With r2SCAN+rVV10//rev-vdW-DF2, we obtain for the reaction H2O* + I* → HI* + OH* on Si-terminated Mo5Si3(110) (remark: not checked against measurements) a ΔE_rxn (species adsorbed separately) of 0.95 eV.